Simulation summary

crystal, symmetry, case, theory, remark, result
orthorhombic BeHg₃Se₂Te₂, Pmm2, -, DFT (r2SCAN), doubtful: two programs disagree under PBEsol, extinction coefficient at 589 nm 0.889
cubic TiCo₇, Fm3̄m, -, SevenNet-0 (machine-learned potential), -, bulk modulus 165 GPa
tetragonal MnRh₂Ge₄, P4/mmm, -, BEEF-vdW, -, volume 15.4 Å³/atom
GeHfO3, Pm-3m, -, hybrid DFT (HSE06), -, calculated band gap 2.64 eV
rhombohedral Sc₈Ge₄S, R3̄m, P = 5 GPa, DFT-PBEsol, -, volume 19.7 Å³/atom
VTeS, P2/m, spins ferromagnetic, DFT (r2SCAN), -, density of states within about 0.4 eV of the Fermi level 0.522 states/eV per atom; spin polarisation near the Fermi level 67.34 %; largest spin moment on one atom 1.427 μB
monoclinic ordered K₂Na₀.₅Li₀.₅BP₂, Cm, -, GW (G0W0@HSE06), -, calculated smallest direct gap 3.436 eV; median energy of the optical transitions 6.310 eV
monoclinic Mg₃CdBeSeTe₄, Cm, -, DFT (r2SCAN), -, hole mass (harmonic mean over directions) 0.558 m_e
orthorhombic Zr₂Zn₃Al₃, Pmmm, "(100) biaxial strain, ε = +1.5%", DFT (LDA), -, density of states within about 0.2 eV of the Fermi level 0.303 states/eV per atom
tetragonal Mn₂Zr₂CSi₂, I4/mmm, -, SevenNet-l3i5 (machine-learned potential), -, bulk modulus 141 GPa
cubic La₃RuSn, Pm3̄m, -, PET-OMat-S (machine-learned potential), -, bulk modulus 49 GPa
tetragonal HfAu₄, I4/mmm, -, hybrid DFT (HSE06), -, density of states within about 0.2 eV of the Fermi level 0.282 states/eV per atom